Calculated properties

r2SCAN+rVV10 gives a w-Al0.67Sc0.33N(0001) capacitor (Al(111) electrodes, shorted, V = 0) (8 cation planes thick, ordered alloy with zigzag chains of the rarer cation, fcc Al strained to fit the film, abrupt single-domain model, with 1/3 N removed and 1/3 O added for each outermost cation at its top interface, polarized toward the top interface, at the interface that the polarization points toward) (remark: not checked against measurements; an electrode reconstructed) an area density of Al···Al contacts spanning the film–electrode interface of 7.2 per nm², a shortest contact length between film Al and electrode Al atoms of 2.61 angstrom, a mean interatomic distance for film–electrode Al···Al contacts of 2.75 angstrom, a number of contacts per unit area between film Sc and electrode Al atoms of 10.9 per nm², a shortest distance from a film scandium atom to an electrode aluminum atom of 3.04 angstrom and an average contact length d_avg from scandium in the film to aluminum in the electrode of 3.06 angstrom.